crystal; space group; case; theory; result; experiment
NiPd; P4/mmm; P4/mmm order with 22% unlike pairs; PBEsol; average volume per atom 12.5 Å3/atom; -
GeSiO4; No. 4; uniaxially strained by +1.6% along [001], zero transverse strain; PBE0@PBE; calculated electronic band gap 6.88 eV; -
B2 YMg; No. 221; initial space group: Pmma; MEAM (force field); "Hill-averaged shear modulus G_H 22.26 GPa; Young's modulus (Voigt–Reuss–Hill average) 57.32 GPa; single-crystal elastic constant C11 64.82 GPa; single-crystal elastic constant C12 35.03 GPa; single-crystal elastic constant C44 29.14 GPa; relative energy E_rel vs. the CsCl-type polymorph 0.00 meV atom⁻¹"; shear modulus = 26.8 GPa (Voigt average from measured stiffnesses), C11 = 53.3 GPa, C12 = 36.4 GPa, C44 = 39 GPa
stannous oxide; -; freestanding sheet; PBE; ionization energy 5.25 eV; -